DFT-HSE06 gives Yb4As2O (space group No. 139) an average volume per atom of 22 Å³ per atom.